According to DFT-PBE, Ga2In2AsSb3 in Cm (remark: doubtful: it includes the strain energy of another functional's geometry) has a formation energy of -0.15 eV atom⁻¹.
At the MACE-MPA-0 (machine-learned potential) level, MoAsI in R3m (remark: doubtful: it includes the strain energy of another functional's geometry) shows a formation energy of 0.12 eV atom⁻¹.